DFT results

* S impurity at the Sigma 11 (113) symmetric tilt boundary about [1-10] in fcc Ag, one solute per 0.70 nm² of GB, occupying the most loosely packed Ag site: r2SCAN (remark: this method missed its lab check) segregation energy ΔE_seg from a bulk Ag substitutional site (negative if bound) 0.04 eV